In3Ga5P2As6 in R3m (-0.8% biaxial strain in the (0001) plane) was studied in MACE-MPA-0+D3(BJ) (machine-learned potential) (remark: without LO-TO splitting), where its highest zone-center phonon frequency equals 357 cm⁻¹.

LaCoCd5 in P4/mmm was studied in PET-OMat-S (machine-learned potential), where its shear modulus (Hill average) equals 19.61 GPa, its Young's modulus (Hill average) equals 52.22 GPa, its elastic constant C11 equals 75.23 GPa, its elastic constant C12 equals 34.34 GPa, its elastic constant C13 equals 43.66 GPa and its elastic constant C33 equals 72.17 GPa.

Within DFT-LDA, Zn2Cd2SSe2Te in Amm2 is found to have a formation energy of -0.55 eV per atom.

NaNbTe2 in P-6m2 was studied in PET-OMat-S (machine-learned potential) (remark: without LO-TO splitting), where its highest zone-center phonon frequency equals 261 cm⁻¹.